Calculated properties

amorphous form of Ga2O3, Ga atom (with a share of the trapped electrons; neighbours O at 1.91, 1.95 and 2.01 Å; nearest metal Ga at 2.45 Å; 1.63 Å from the defect) at an O vacancy holding one H (charge -1; as H on metal; the missing O was bonded to 3 Ga; nearest metals Ga at 1.1 Å, Ga at 1.6 Å, Ga at 2.5 Å, Ga at 3.1 Å and Ga at 3.4 Å) by LAK ΔSCF on r2SCAN geometries (remark: not checked against measurements; a learned potential made the glass; metals trap two of the electrons, and in HSE06 such forms are almost never as stable as charge +1; without the cell's charged background, about 0.2 eV higher per unit of positive charge) => XPS chemical shift ΔEb of the Ga 2p level relative to its mean in the defect-free film -0.02 eV
amorphous Al2O3 with 7.2 OH per nm², surface O atom (bonded to H and 2 Al; donating an H bond to O; 2.5 Å below the adsorbate-free surface's top heavy atom) beside reacted CF3COOH (split into C2F3O2 (on Al) and H (on O)), coverage 0.90 per nm² by r2SCAN ΔSCF on r2SCAN+rVV10 geometries (remark: its lab check passed, but had no case like this; one small patch, and a learned potential made the glass; the surface is metastable, as it has a lower form; other products may be lower) => O 1s binding energy (referenced to the vacuum level of the adsorbate-free surface, calibrated to one measured line) 538.15 eV, binding energy offset of the oxygen 1s photoemission peak from the substrate's own peak 2.12 eV, initial-state contribution to the substrate-referenced oxygen 1s binding-energy shift 1.52 eV, final-state term of ΔEB(O 1s) relative to the substrate peak 0.60 eV
Ir(111), with a quarter layer of O in fcc hollows (2×2), C atom (bonded to 3 H and N; C-N 1.40 Å; one of 2 alike) of intact adsorbed SiMe2(NMe2)2, coverage 0.98 per nm² by r2SCAN+rVV10 => minimum bond distance r_min(C–H) 1.09 Å, d_max(C–H) 1.19 Å, height above the topmost non-hydrogen atom of the adsorbate-free surface 1.8 Å
clean (001) surface of GaAs in the c(4×4)β structure, reaction Ga(C2H5)3(g) → Ga(C2H5)2* + C2H5* (dissociative adsorption) at the two atoms of one dimer (bare As and bare As), mid-block dimer, 1.28 nm² periodic cell by transition-state theory on rev-vdW-DF2//r2SCAN+rVV10 (remark: r2SCAN+rVV10 missed its lab check on barriers) => log10 k (s⁻¹) for barrier crossing from the adsorbed state, 400 °C 1.8, log10 k (s⁻¹) for barrier crossing from the adsorbed state, 550 °C 3.7, log10 k (s⁻¹) for barrier crossing from the adsorbed state, 700 °C 5.0
a-In-Ga-O (cation ratio In:Ga = 2:1), Ga atom (neighbours O at 1.95, 1.96, 1.97, 2.01 and 2.05 Å; H at 1.81 Å; nearest metal In at 3.12 Å; 1.81 Å from the defect) at interstitial H (charge -1; as H on metal; nearest metals Ga at 1.8 Å, In at 1.8 Å, In at 2.9 Å, Ga at 3.0 Å and Ga at 3.3 Å) by r2SCAN meta-GGA (remark: such values missed their lab check; a learned potential made the glass; usually not the lowest form at this charge) => gallium-71 quadrupolar coupling C_Q 12.1 MHz, electric field gradient asymmetry parameter 0.86
the product complex of the gas-phase reaction Hf(MeCp)2(CH3)2 + Si(OH)2(OSiH3)2 → Hf(OSi(OH)(OSiH3)2)(MeCp)(CH3)2 + MeCpH, singlet; second reactant: a molecular model of a geminal silanol; surface modeled: silica; MeCpH: 1-methylcyclopentadiene by ωB97X-D3(BJ) => length of the Hf–C bond that is cleaved in the reaction 4.12 Å, Mayer bond order of the Hf–C bond broken in the reaction 0.03, length of the H–O bond that is cleaved in the reaction 2.75 Å, Mayer bond order of the H–O bond broken in the reaction 0.00, hafnium–oxygen distance for the bond that the reaction forms 1.96 Å, Hf–O Mayer BO (bond made in the reaction) 0.92
the reaction CH2CHCHC* → CHCHCHC* + H* on Si-terminated NbSi2(10-12) by harmonic transition-state theory on r2SCAN+rVV10//rev-vdW-DF2 (remark: the same calculation in rev-vdW-DF2 missed its lab check on barriers) => base-10 logarithm of the forward reaction rate constant in s⁻¹ at 200 °C 6.2, base-10 logarithm of the forward reaction rate constant in s⁻¹ at 300 °C 7.4, base-10 logarithm of the forward reaction rate constant in s⁻¹ at 400 °C 8.3, 300 °C reverse rate constant per site at unit coverages, log10(k/s⁻¹) 2.1
aqueous [Zr(NH2O)(OH)(H2O)5]²⁺, distorted dodecahedral, singlet, ligand bound by 1 O on N and 1 amine N; ligand, in any protonation state: hydroxylamine by B3LYP-D4/C-PCM with no outer waters => r(O–H) for the most positive H 0.972 Å, zero point energy EZP 440.1 kJ mol⁻¹, ligancy of Zr 8